Computed values

AlIrZrBa in F-43m, no. 216; r²SCAN (remark: doubtful); density: 9.001 g/cm³
V4Ti3Nb2 in P-3m1, no. 164, +2% biaxial strain in the (0001) plane; r2SCAN+SOC; volume: 15.9 Å³/atom
ordered In0.75Ga0.25Te in Pmmm, no. 47, -2.4% uniaxial strain along [010], other dimensions held; r²SCAN; density of states within about 0.2 eV of the Fermi level: 0.408 states/eV per atom; energy relative to the unstrained cell: 4.975 meV/atom; uniaxial stress, positive in tension: -2.397 GPa
AlCuAgCo in Pmmm, no. 47, on the lattice of PtAgCuAl; GGA-PBEsol; density of states within about 0.2 eV of the Fermi level: 0.617 states/eV per atom; mean Fermi velocity: 2.751 10⁵ m/s; largest spin moment on one atom: 0.000 μB
RhTa in P4/mmm, no. 123; BEEF-vdW; bulk modulus: 233 GPa
NiAs-type BaO in P63/mmc, no. 194, -0.8% biaxial strain in the (11-20) plane; G0W0+BSE; reflectance at 589 nm: 14.25 %; refractive index at 589 nm: 2.213; vs observed: unstrained BaO (Fm-3m): refractive index = 1.98 (at 589 nm, made by fusion)
InGaAl4Se6 in Cm, +2.25% shear strain between [010] and [001]; r2SCAN+D3(BJ); calculated smallest direct gap: 2.062 eV
USn3 in P4/mmm, +4.5% biaxial strain in the (110) plane, other dimensions held; GGA-PBEsol; calculated band gap: 0.00 eV; vs observed: unstrained USn3 (Pm-3m): band gap = 0 eV (a metal, no gap)